At the PBEsol level, interfacial diffusion of Pt along the Ti-terminated Ir(111)–TiN(111) coincidence boundary (matched at 16:13 surface cells, rotated by 13.9°, TiN strained by 0.8% and 0.8%) (remark: the same calculation in r2SCAN missed its lab check; an idealized interface; metastable, as the host can rebuild around the defect) shows an E_segr vs the solute in its ground-state site in bulk Ir (<0 = bound) of -0.38 eV.
According to r2SCAN, B in fcc Ir (at the Σ5 (001) twist GB) (1.35 solute atoms per nm²) (remark: this method missed its lab check) has a lowest segregation energy E_seg,min with respect to the most stable solute site in bulk Ir (negative if bound) of -1.37 eV.